At the r²SCAN level, PdGaO2 [R-3m] shows a mean Bader effective charge QB of Pd of 0.47 e, a mean Bader effective charge QB of Ga of 2.00 e and a mean Bader effective charge QB of O of -1.23 e.
According to r²SCAN, AlAgMg14 [P4/mmm, #123] has a mean Bader effective charge QB of Mg of 0.56 e, a mean Bader effective charge QB of Ag of -3.75 e and a mean Bader effective charge QB of Al of -4.14 e.
At the r2SCAN+U level, TiYO3 [Cc, #9] shows a mean Bader effective charge QB of Y of 2.24 e, a mean Bader effective charge QB of Ti of 1.94 e and a mean Bader effective charge QB of O of -1.39 e.
According to r²SCAN, Ca4EuO10B3 [Cm, #8] has a mean Bader effective charge QB of Ca of 1.62 e, a mean Bader effective charge QB of Eu of 2.11 e, a mean Bader effective charge QB of B of 2.40 e and a mean Bader effective charge QB of O of -1.58 e.